{"formula": "slab model of the tetragonal ZrO2 (112) surface (P42/nmc, free-standing, 8 cation layers)", "case": "HF adsorbed on both surfaces at 3 per 37 Å² each, indexed to lattice parameters 3.6, 3.6 and 5.2 Å", "xc": "LDA on r2SCAN+rVV10 geometries", "remark": "not checked against measurements", "energy of the crystal that it was cut from relative to the bulk monoclinic (P21/c) phase [meV per cation]": 54.7}
{"formula": "intermediate in the aqueous cleavage of the Zn-O bond of Zn(OH)(H2O)2-OGa(OH)2(H2O) (a cluster model of an oxide of In, Ga, Zn or Sn, such as IGZO or ITO) by HCl", "case": "3 further explicit waters, etchant at 1 mol/L, its parts already together, a path on which the metal first binds the new group; at this point: with the bond whole and a new group other than water on the metal", "xc": "ωB97M-V/SMD//B3LYP-D4", "Zn-O Wiberg bond order (bond to the leaving group)": 0.15, "intrinsic atomic orbital charge on the central Zn [e]": 1.51, "intrinsic atomic orbital charge on the leaving O [e]": -0.98, "Zn-Cl Wiberg bond order (new bond)": 0.30}
{"formula": "a 4-atom W cluster on monolayer 1T-HfS2", "case": "unreacted with the surface", "xc": "HSE06+D3(BJ)//r2SCAN+rVV10", "remark": "the same calculation in r2SCAN+rVV10 missed its lab check; rests on an intact structure that is metastable against reacting with the surface; the program warned about an electronic state; the flat form isn't level", "energy of the heaped or upright form less the flat-lying form [eV]": -0.36}
{"formula": "diamond cubic silicon", "sg": "Fd-3m", "case": "(F_i–Au_Si) defect complex, charge -1, spin 1/2, about Cs symmetry, nucleus: F with 1 Si at 1.63 Å, part of the defect, 2.67 Å from the atom with the most spin", "xc": "PBEsol on HSE06 geometries", "remark": "a mean over unlike nuclei or directions; sensitive to the k-mesh; rough, as it's sensitive to the k-mesh; in a test radical the isotropic part was over 25% off the all-electron value", "isotropic ¹⁹F hyperfine coupling a [MHz]": 30.6, "axial ¹⁹F hyperfine coupling b (A∥ = a + 2b) [MHz]": 4.70}